Simulation summary

Task: estimate the PET-OMat-S (machine-learned potential) result for substitutional Cd on the Ag site in AgNO3 (P21212, no. 18) (1/8 substitution).
Answer: substitutional energy -0.9 eV

Q: What does r2SCAN+SOC give for P substituting for C (site 2 of 6) in HfNb7C6Si2 (P3m1) (4.17% P)?
A: The DOS within ~0.4 eV of E_F is 0.388 states/eV per atom.

Q: What does HSE06+D3 give for ZrSnS3Se (Pmn21, no. 31)?
A: The calculated band gap is 0.9 eV.

Q: What does PBEsol give for Au substituting for Ni in Fe4NiAl5 (P4/mmm) (1 in 4)?
A: The lattice parameter a is 2.875 Å, the c lattice constant is 14.18 Å, the mean distance between the dopant and its 8 nearest neighbours is 2.607 Å and the ΔV_atom/V_atom is 1.687 %.

Q: What does HSE06 give for a neutral native S interstitial in CuPS (Pnma, no. 62) (24-atom supercell, elemental reference states) (remark: doubtful: it includes the strain energy of another functional's geometry)?
A: The defect formation energy is 1.7 eV.

Q: What does HSE12 give for a (11-20) slab of BaSnO3 (R-3, no. 148) (8.5 Å thin film)?
A: The calculated band gap is 4.4 eV.
In experiments on bulk BaSnO3 (perovskite, Pm-3m), the band gap is 3.0 eV (approximate).

Q: What does PBEsol give for MgHg2S3 (Imm2, no. 44)?
A: The V/N is 24 Å^3/atom.

Q: What does BLYP give for kyanite (Al2SiO5) (remark: doubtful: it includes the strain energy of another functional's geometry)?
A: The formation energy from the elements is -3.0 eV/atom.
In the lab, it shows a formation enthalpy of -2593 kJ/mol (kyanite, 298 K, optimised to fit calorimetry and reversal experiments, calorimetry plus phase equilibria).

Q: What does vdW-DF3-opt1 give for a (100) slab of CaZrIr2Al (I-4m2, no. 119) (4.2 Å thin film) (remark: doubtful: it includes the strain energy of another functional's geometry)?
A: The surface energy per unit area is 1.5 J/m².

Task: estimate the rev-vdW-DF2 result for Mg3PdGa (Pmmn) (remark: doubtful: it includes the strain energy of another functional's geometry).
Answer: formation energy from the elements -0.3 eV/atom

Q: What does r2SCAN give for MnPt2Al (P4/mmm) (remark: not the ground state)?
A: The softest optical mode frequency at q = 0 (negative if unstable) is 74.20 cm⁻¹.

Q: What does HISS+SOC give for Ca2IrPtSn4 (Amm2, no. 38)?
A: The DOS within ~0.4 eV of E_F is 0.231 states/eV per atom.

Q: What does r2SCAN+rVV10 give for FeAlF6 (P-31c, no. 163)?
A: The largest atomic spin magnetic moment is 4.207 μB.

Q: What does r2SCAN give for substitutional Pb on the Al site (site 2 of 3) in Ti4MoAl3 (P4/mmm, no. 123) (1/12 substitution)?
A: The DOS within ~0.4 eV of E_F is 0.757 states/eV per atom.

Task: estimate the BEEF-vdW result for the (100) surface of MgHg4Se5 (I-4m2) (4.3 Å film).
Answer: ionisation energy 5.7 eV

Q: What does HISS give for a (10-10)-oriented slab of Cu7Zn2 (about 12 Å thick, with silver in place of the outermost copper)?
A: The DOS within ~0.2 eV of E_F is 0.219 states/eV per atom.

Q: What does PBEsol+DMFT give for a (10-10) slab of TiCu2 (P63/mmc, no. 194) (4.2 Å thin film)?
A: The maximum long-time d-shell magnetic moment in the paramagnetic phase is 0.680 μB, the max. d-shell μ_inst is 1.786 μB and the mass enhancement m*/m is 1.549.

Q: What does r2SCAN give for a neutral Zr antisite on the Pd site (site 1 of 5) in ScZr3Pd12 (P4/mmm, no. 123) (32-atom supercell, elemental reference states)?
A: The defect formation energy is 2.6 eV.

Q: What does r2SCAN give for a (11-20)-oriented slab of La2Zr3Zn2 (≈8-Å-thick layer, indices in the ordered crystal's lattice basis)?
A: The DOS within ~0.2 eV of E_F is 1.116 states/eV per atom.

Q: What does PBEsol give for a (010) slab of Sc2GaAlN4 (C2/m, no. 12) (6.1 Å thin film)?
A: The CBM depth below vacuum is 2.6 eV.

Task: estimate the PBEsol result for Y6Cu6Te2Se (P-62m, no. 189).
Answer: formation energy from the elements -0.8 eV/atom

Q: What does N12-SX give for substitutional C on the N site in Li2UN2 (P-3m1, no. 164) (1/18 substitution)?
A: The total spin magnetic moment of the cell is 17 μB and the largest atomic spin magnetic moment is 1.801 μB.

Q: What does r2SCAN give for a (110) slab of SrLa2 (I4/mmm, no. 139) (7.9 Å thin film)?
A: The work function Φ is 2.7 eV.

Q: What does r2SCAN give for MnFe6Ga (P-6m2, no. 187)?
A: The lattice parameter a is 5.263 Å and the c lattice constant is 4.250 Å.